First-principles data

At the HSE06 level, lithium zinc gallium oxide (LiZn2GaO4) (space group I-4) shows a computed direct gap E_g^dir of 3.65 eV.
At the r²SCAN level, scandium ruthenium boride (ScRu4B4) (space group I41/acd) shows an enthalpy of formation of -0.5 eV/atom.
At the r²SCAN level, intermetallic CaAl4 (space group I4/mmm) shows an atomic volume of 21 A^3/atom.
According to HSE06 with PBEsol spin-orbit and vibrational shifts, magnesium-doped CuScO2 with a dopant concentration of 10^17.5 cm⁻³, grown at 475 °C with anion and copper shares of 0.55 and 1 respectively has an acceptor level E_A of 0.256 eV.
According to PBE, H–Si(O)–NH–Si(O)–F dimers at −1% strain has a destabilisation due to strain and steric congestion of 1.58 eV per dimer and an ionization energy of 4.73 eV.
At the r²SCAN level, KNaSO4 (space group P-3m1) shows an enthalpy of formation of -2.0 eV/atom.
At the r²SCAN level, Th4C3N (space group Pm-3m) shows an atomic volume of 19 A^3/atom.
At the r²SCAN level, V_O[0] in neodymium gallium aluminum oxide (Nd2GaAlO6) (space group P21/c) (remark: 4f moments left out) shows a net moment change per monovacancy (ΔM_vac) of 0.00 μB.